Simulation summary

r2SCAN+rVV10 predicts that a top Pd atom (originally bonded to 4 Cl) carrying 1 N2H4 on α-PdCl2(110) (1.55 nm² cell) has a Bader atomic charge of Pd of 0.69 e, an overall QTAIM (Bader) charge of the ligands of 0.34 e, a displacement of the Pd atom away from the surface of 1.08 angstrom, a shortest Pd–surface bond length of 2.33 angstrom and a number of surface atoms still bonded to the Pd atom of 3.